DFT results

Q: What does PBEsol give for silicon impurity at the CSL Σ5 (310)[001] symmetric tilt boundary in fcc iridium (one solute per 0.94 nm² of boundary area) (remark: only its sign in r2SCAN was checked against measurements)?
A: The solute-induced change in the work of separation per solute atom in the Rice-Wang model, lowest-energy site on either fracture surface (negative = embrittling) is -1.23 eV.

Task: estimate the BEEF-vdW on rescaled rev-vdW-DF2 geometries result for rhodium replacing one aluminum atom in the outermost layer of the (110) surface of NiAl terminated by aluminum and nickel (remark: the same calculation in rev-vdW-DF2 missed its lab check on pure metals).
Answer: formation energy of substitutional Rh on the Al site (referenced to the elemental solids) 1.24 eV and seg. energy (ref. like site at depth 4.2 Å, negative favors this site) 0.14 eV

Q: What does HSE06 give for LuB₂C₂ (P4/mbm, tetragonal) (r2SCAN-relaxed structure)?
A: The specific Sharvin conductance, (001) plane is 0.555 ×10¹⁵ S/m², the specific Sharvin conductance, (100) plane is 0.490 ×10¹⁵ S/m², the specific Sharvin conductance, (110) plane is 0.494 ×10¹⁵ S/m², the specific Sharvin conductance, (101) plane is 0.511 ×10¹⁵ S/m² and the specific Sharvin conductance, (111) plane is 0.507 ×10¹⁵ S/m².

Q: What does HISS give for a Si dangling bond (backed by two Si and one Ge, a centre of the Pb family) near the interface of SiO₂ on Si₀.₇₅Ge₀.₂₅(001) coherently strained to Si (0.9 Å into the Si0.75Ge0.25 from interface 1, total charge -1, reaction: Si-H + H in a bond of the channel → bare Si + H2) (remark: one path at one site in one model; the bonds that change differ from those named; the products have a lower arrangement; the same calculation in HSE06 missed its lab check)?
A: The Ea,rev is 0.87 eV and the reaction energy, ΔE is 0.24 eV.

Task: estimate the binary-encounter-Bethe (BEB) theory on Hartree-Fock orbitals with an ωB97M-V threshold result for gaseous TaCl5(OH2) (name: aquapentachlorotantalum) (remark: not checked against measurements; Hartree-Fock's electronic state may differ from DFT's).
Answer: peak value of the total electron ionisation cross-section Q_ion 20.6 Å² and electron energy at the peak of the ionisation cross section 74 eV

Q: What does r2SCAN give for an O atom (neighbours Ga at 1.86 Å (which has 3 O), Ga at 1.88 Å (4 O), Zn at 1.95 Å (4 O); 3.01 Å from the defect) at an O vacancy (charge +1; the missing O was bonded to 1 Ga and 2 Zn; nearest metals Ga at 1.6 Å, Zn at 1.8 Å, Zn at 2.3 Å, Ga at 3.1 Å and Ga at 3.5 Å) in amorphous Ga-Zn oxide (Ga:Zn = 1:1) (remark: a learned potential made the glass; this form is never the stable one in HSE06)?
A: The s-projected atomic spin population (PAW sphere) is 0.004 electrons and the p spin population ρp inside the atom's PAW sphere is 0.088 electrons.

Task: estimate the DD-r2SCAN result for a vacancy on the Al sublattice in alpha-Al₂O₃ (R3̄c, rhombohedral) (μ_tot(q = -1) = 2 μB, μ_tot(q = -2) = 1 μB, q = -1 in a metastable atomic configuration).
Answer: transition level ε(-1/-2) measured from the VBM 2.72 eV and transition level ε(-1/-2) measured down from the CBM 7.43 eV

Task: estimate the r2SCAN ΔSCF on r2SCAN+rVV10 geometries result for an O atom (bonded to H and C; donating an H bond to O) of intact adsorbed hexafluoroacetylacetone (enol) on O-precovered Ru(0001) (0.25 ML, hcp sites, 2×2) (0.99 nm⁻² coverage) (remark: its lab check passed, but had no case like this).
Answer: binding energy of the O 1s photoemission line (zero at the Fermi level, calibrated using one measured line) 532.93 eV

Q: What does r2SCAN molecular dynamics give for one impact of a neutral 25 eV H atom on pristine monoclinic HfO₂(1̄11) (incident along the normal, aimed at a point 0.1 Å from the highest Hf atom, on a line that passes 1.69 Å from O at the top and 0.10 Å from Hf 0.9 Å below the top, slab at 0 K, depths below the host's highest atom, negative above it) (remark: one trajectory, not a mean)?
A: The depth coordinate of the projectile at time 5.7 fs is -0.20 Å, the depth coordinate of the projectile at time 6.6 fs is -0.81 Å, the depth coordinate of the projectile at time 7.6 fs is -1.40 Å, the depth coordinate of the projectile at time 8.5 fs is -2.00 Å and the depth coordinate of the projectile at time 9.4 fs is -2.60 Å.

Q: What does HSE06-D3//r2SCAN+rVV10 give for CoCp(CO)2 adsorbed on Ge(100)-(2×1), with one Cl on each dimer atom (molecular adsorbate, areal density 0.78 nm⁻²) (remark: not checked against measurements)?
A: The adsorption energy, defined as E(adsorbate/surface) − E(surface) − E(free adsorbate) is -0.46 eV.

Q: What does r2SCAN give for a vacancy on the As sublattice in zinc-blende GaAs (net charge +1 e) (remark: such values missed their lab check, which had only other elements; one k-point can split like atoms by about 0.3 eV)?
A: The mean initial-state Ga 2p binding energy shift of 2 atoms at 2.0 Å from the defect centre, relative to the pristine crystal is 0.63 eV, the Ga 2p EB(defective) − EB(pristine) in the initial-state picture for an atom 2.8 Å from the defect centre is 0.83 eV and the Ga 2p EB(defective) − EB(pristine) in the initial-state picture for an atom 2.9 Å from the defect centre is 0.89 eV.

Task: estimate the scalar-relativistic r2SCAN result for an isolated pair of neutral Se and I atoms (lowest electronic state found).
Answer: energy spacing of the two most stable electronic configurations identified at an interatomic distance of 0.3 Å 0.14 eV, energy spacing of the two most stable electronic configurations identified at an interatomic distance of 0.35 Å 0.27 eV, energy spacing of the two most stable electronic configurations identified at an interatomic distance of 0.4 Å 0.82 eV, energy spacing of the two most stable electronic configurations identified at an interatomic distance of 0.6 Å 0.41 eV, energy spacing of the two most stable electronic configurations identified at an interatomic distance of 0.7 Å 0.29 eV and energy spacing of the two most stable electronic configurations identified at an interatomic distance of 0.8 Å 0.76 eV

Q: What does r2SCAN give for interstitially incorporated In in H-containing amorphous SiOCN (11% H) (charge state q = +1, arithmetic mean over cells) (remark: the glass is a bond-switching model)?
A: The q_Bader(In) at the migration saddle is 0.79 e, the net spin moment at the migration saddle point is 0 Bohr magnetons, the In nearest-neighbor distance at the top of the migration barrier is 2.44 Å and the distortion energy of the amorphous matrix at the saddle point for migration is 1.58 eV.

Q: What does r2SCAN on HSE06 geometries give for a complex of F replacing N and a vacancy on the Ga sublattice in wurtzite GaN (charge 0, spin 1/2, about C1 symmetry, nucleus: Ga with 4 N at 1.94 to 1.95 Å, 4.74 Å from the atom with the most spin) (remark: rough, as it's sensitive to the k-mesh; the isotropic part lacks core polarization; in a test radical the isotropic part was over 25% off the all-electron value)?
A: The ⁶⁹Ga isotropic hyperfine coupling is 6.13 MHz and the axial hyperfine coupling constant b of ⁶⁹Ga (with A∥ = a + 2b) is 1.80 MHz.

Task: estimate the r2SCAN result for interstitial Ir in quartz (SiO₂) (P3₂21, trigonal) (μ_tot(q = +3) = 0 μB, μ_tot(q = +2) = 1 μB, q = +2 in a metastable atomic configuration) (remark: an unsure charge correction; one charge would lose its carrier to a band; this method missed its lab check).
Answer: transition level ε(+3/+2) measured from the VBM -0.49 eV and transition level ε(+3/+2) measured down from the CBM 7.10 eV

Task: estimate the PBEsol result for the Zr adatom on Al-terminated D023 Al3Zr(101) (most stable bulk-truncated termination) (remark: the same calculation in r2SCAN missed its lab check on pure metals' adatoms; its lowest form is Zr on Al's site plus Al adatom; a lower path may exist; uses lower magnetic states in which it wasn't relaxed).
Answer: migration energy Em for motion along [010] 1.34 eV, activation energy for diffusion along [010] (formation + migration), stoichiometric crystal at 300 °C 2.97 eV, Em along [010] (from the lowest metastable state on the path) 0.72 eV, migration energy Em for motion across [010] 2.04 eV, E_f + Em, diffusion ⊥ [010], stoichiometric, 300 °C 3.67 eV and ETS − E(lowest metastable state) on the migration path across [010] 1.43 eV